First-principles data

formula & space group & method & result \\
\hline
Y3Zn4Al7 & No. 12 & DFT (r2SCAN) & avg. Bader charge (Y) 1.54 e; avg. Bader charge (Zn) -1.66 e; avg. Bader charge (Al) 0.29 e \\
Mg3In4 & No. 139 & DFT (r2SCAN) & avg. Bader charge (Mg) 1.34 e; avg. Bader charge (In) -1.00 e \\
Rb2Li2ThO4 & No. 12 & DFT (r2SCAN) & avg. Bader charge (Rb) 0.81 e; avg. Bader charge (Li) 0.88 e; avg. Bader charge (Th) 2.61 e; avg. Bader charge (O) -1.50 e \\
ZrPdCuAl & No. 216 & DFT (r2SCAN) & avg. Bader charge (Zr) 1.60 e; avg. Bader charge (Pd) -1.78 e; avg. Bader charge (Cu) -0.82 e; avg. Bader charge (Al) 1.00 e \\
Sc2PtCuAl4 & No. 38 & DFT (r2SCAN) & avg. Bader charge (Sc) 1.53 e; avg. Bader charge (Pt) -4.13 e; avg. Bader charge (Cu) -2.63 e; avg. Bader charge (Al) 0.92 e \\
Y2NiSb4 & P-4m2 & r2SCAN+rVV10 & avg. Bader charge (Y) 1.68 e; avg. Bader charge (Ni) -0.58 e; avg. Bader charge (Sb) -0.70 e \\
PdSnSe2 & No. 31 & DFT (r2SCAN) & avg. Bader charge (Pd) -0.03 e; avg. Bader charge (Sn) 1.02 e; avg. Bader charge (Se) -0.49 e \\
Y2Sc3Cu2 & No. 12 & DFT (r2SCAN) & avg. Bader charge (Y) 0.97 e; avg. Bader charge (Sc) 0.87 e; avg. Bader charge (Cu) -2.27 e \\
Ba2CdRuO6 & No. 12 & DFT (r2SCAN) & avg. Bader charge (Ba) 1.61 e; avg. Bader charge (Cd) 1.37 e; avg. Bader charge (Ru) 2.24 e; avg. Bader charge (O) -1.14 e \\
Ba2Cu3MgF14 & No. 2 & DFT (r2SCAN) & avg. Bader charge (Ba) 1.76 e; avg. Bader charge (Cu) 1.65 e; avg. Bader charge (Mg) 1.82 e; avg. Bader charge (F) -0.74 e \\
InGa14Bi & No. 38 & DFT (r2SCAN) & avg. Bader charge (In) 0.22 e; avg. Bader charge (Ga) -0.01 e; avg. Bader charge (Bi) -0.11 e \\
Bi6Zn3Fe4O24 & No. 2 & r2SCAN+U & avg. Bader charge (Bi) 2.57 e; avg. Bader charge (Zn) 1.38 e; avg. Bader charge (Fe) 1.96 e; avg. Bader charge (O) -1.14 e \\